Simulation summary

We ran TPSS on Ba5Ga [P4/mmm, tetragonal] and found that its density of electronic states g(E) within roughly 0.2 eV on either side of the Fermi level is 1.485 states/eV per atom.
We ran GGA-PBEsol on cubic GaN and found that its theoretical minimum direct band gap is 1.722 eV. In experiments on GaN (F-43m), the band gap is 3.3 eV (zincblende, 0 K, direct).
We ran GW (G₀W₀@r2SCAN) on Na4AgI5 [R-3m, rhombohedral] and found that its theoretical bandgap is 4.44 eV.
We ran DFT-LDA on V2SnO6 [P-31m, trigonal] (collinear AFM, moments changing sign from one (0001) plane to the next) and found that its net magnetization is 0.00 Bohr magnetons per atom.
We ran GGA-PBEsol on Na2Li4UO6 [P-3m1, trigonal] and found that its theoretical bandgap is 2.10 eV.
We ran GGA-PBEsol on Ta3Ru3GeSi2 [P-62m, hexagonal] (remark: without LO-TO splitting) and found that its highest optical phonon frequency at Γ is 414 cm^-1.
We ran MACE-MPA-0 (machine-learned potential) on NaMnPO5 [P-1, triclinic] and found that its volume per atom is 11.0 Å^3/atom.
We ran rev-vdW-DF2 on O [C2/m] (at 1.5 GPa) and found that its volume per atom is 10.9 Å^3/atom.
When Au2InGaTe4 [I-42m, tetragonal] is calculated with HSE06 hybrid DFT, the volume per atom is 31.7 Å^3/atom.
We ran r2SCAN meta-GGA on Si2CSn [Pmm2] (at 3 GPa) (remark: doubtful: the average over energy may be far from the value at the Fermi level itself, and can even change the other way) and found that its density of electronic states g(E) within roughly 0.2 eV on either side of the Fermi level is 0.375 states/eV per atom.
We ran DFT-LDA on GeAsS3 [C2/m] (on the lattice of SiAsS3) and found that its harmonic average of the effective mass of holes over crystal directions is 0.999 m0.
We ran r2SCAN meta-GGA on In3Al2N4As [Imm2] (+1.6% biaxial strain in the (001) plane) and found that its longest In–neighbour distance in the first coordination sphere is 2.213 Å and its strain perpendicular to the (001) plane is -2.073 %.